* La$_2$MgRh$_3$Sb$_4$ [P-4m2]: DFT (r2SCAN) average Bader volume per La atom 23.3 Å3, average Bader volume per Mg atom 6.4 Å3, average Bader volume per Rh atom 22.4 Å3, average Bader volume per Sb atom 26.7 Å3
* Zr$_4$VNi$_4$P$_4$ [I4/m]: DFT (r2SCAN) average Bader volume per Zr atom 13.4 Å3, average Bader volume per V atom 13.9 Å3, average Bader volume per Ni atom 11.7 Å3, average Bader volume per P atom 17.4 Å3
* hafnium disilicide [Fddd]: DFT (r2SCAN) average Bader volume per Hf atom 13.5 Å3, average Bader volume per Si atom 17.2 Å3
* Pb3Sn2GeTe6 [C2/m]: r2SCAN+rVV10 average Bader volume per Pb atom 27.7 Å3, average Bader volume per Sn atom 25.3 Å3, average Bader volume per Ge atom 21.4 Å3, average Bader volume per Te atom 38.2 Å3
* La5Ru2Sn [I4/mcm]: DFT (r2SCAN) average Bader volume per La atom 26.2 Å3, average Bader volume per Ru atom 28.5 Å3, average Bader volume per Sn atom 43.2 Å3
* CsTiI$_3$ [C2/c]: r2SCAN+U+rVV10 average Bader volume per Cs atom 41.0 Å3, average Bader volume per Ti atom 13.4 Å3, average Bader volume per I atom 48.2 Å3
* TlScGa$_2$Br$_6$ [R3]: r2SCAN+rVV10 average Bader volume per Tl atom 32.5 Å3, average Bader volume per Sc atom 10.5 Å3, average Bader volume per Ga atom 24.2 Å3, average Bader volume per Br atom 38.8 Å3
* ZrSiAs [Pnma]: DFT (r2SCAN) average Bader volume per Zr atom 13.9 Å3, average Bader volume per Si atom 17.6 Å3, average Bader volume per As atom 23.0 Å3